Simulation summary

Compound, Space group, Case, Method, Result
CoRu3Si8, Pm-3m, -, GGA-PBEsol, formation energy -0.38 eV atom⁻¹
Li2ReCl6, R-3, -, PBE+D3(BJ), average volume per atom 20.9 Å^3/atom
BaMgGe, P4/nmm, "(100) slab, 11.6-Å-thick slab", BLYP, electron work function 2.62 eV
RbKBrI, P4/mmm, "neutral I vacancy, 32-atom cell", SCAN, total magnetic moment per cell 1 μ_B; highest spin magnetic moment among all atomic sites 0.010 μ_B
Si-I, -, "(110) slab, H-terminated 9.6 Å slab", WC, ionization potential (IP) 4.60 eV
TaSiC2, R3m, "(11-20) slab, 4.8-Å-thick slab", GGA-PBEsol, electronic DOS in a window of about ±0.2 eV centered on the Fermi energy 0.286 states/eV per atom
NaBiO2, C2/c, "(001) slab, 9.6-Å-thick slab", PET-OMAD-S+D3(BJ) (machine-learned potential), surface energy 0.74 J m⁻²
HfGe5N8, I-4, -, GGA-PBEsol, lattice constant a 6.957 Å; lattice parameter c 6.907 Å
LaYO3, P3m1, "neutral Y-on-La antisite defect, 30-atom cell, μ_i = μ_i(pure element)", MACE-MPA-0 (machine-learned potential), formation enthalpy -0.18 eV
ordered Mg0.5Zn0.5O, P3m1, "(11-20) slab, 4.9-Å-thick slab", GGA-PBEsol, E_vac − E_CBM 3.49 eV
Li2Mg, Cmcm, "(100) slab, 12.2-Å-thick slab", MEAM (force field), surface energy 0.50 J m⁻²
AgCu2Sn, P2_1/m, -, MACE-MPA-0 (machine-learned potential), lowest zone-centre optic mode frequency (negative when imaginary) 62.03 cm-1